Computed values

With DFT-r2SCAN, we obtain for B2 TiRh (space group Pm-3m) a net moment of 0.00 μB/atom.
Calculations on TmPaTc2 (space group Fm-3m) with DFT-r2SCAN (remark: 4f moments left out) yield a net moment of 0.00 μB/atom.